Computed values

The neutral V_Pt defect (4-fold site) in Ba₂Pt₃AuGa₄ [P4̄m2, no. 115] (30-atom cell) was studied in r2SCAN+SOC, where its DOS within ~0.4 eV of EF equals 0.557 states/eV per atom. Within r2SCAN-L, the Ti_Y defect in YWO₄ [C2/c, no. 15] (1 in 4) is found to have a DOS within ~0.4 eV of EF of 0.225 states/eV per atom, a spin polarization around the Fermi energy of 46.91 %, a total magnetic moment per cell of 3 μB and a maximum atom-resolved spin moment of 0.984 μB. Within HSE12s, Sr2Pt3AgAl4 [P-4m2] is found to have a DOS within ~0.4 eV of EF of 0.451 states/eV per atom. Within r2SCAN+D3(BJ), the neutral V_Se defect (site 8 of 8) in Pt₅Se₈Te₂ [P3m1, no. 156] (45-atom cell) is found to have a DOS within ~0.4 eV of EF of 0.283 states/eV per atom. The Ge_Sb defect in ScPd₆Sb [P4/mmm, no. 123] (1 in 4) was studied in r2SCAN+SOC, where its DOS within ~0.4 eV of EF equals 0.402 states/eV per atom. Zn substituting for Ge in Mo4GaGeC2 [P-6m2] (1 in 4) was studied in HSEsol, where its DOS within ~0.4 eV of EF equals 0.413 states/eV per atom. Within r2SCAN-L, Al substituting for Si in PtSi2 [Pnnm] (1 in 16) is found to have a DOS within ~0.4 eV of EF of 0.357 states/eV per atom. TaGeTe4 [Cmc21] was studied in r2SCAN-L, where its DOS within ~0.4 eV of EF equals 0.394 states/eV per atom.